## Zn2GeS4 in I-4, no. 82
G0W0 from r²SCAN, before the exciton results
computed QP gap E_g (G₀W₀, no e–h interaction): 3.53 eV

## Al2MgTe4 in I-4, no. 82
G0W0 from r²SCAN, before the exciton results
computed QP gap E_g (G₀W₀, no e–h interaction): 3.55 eV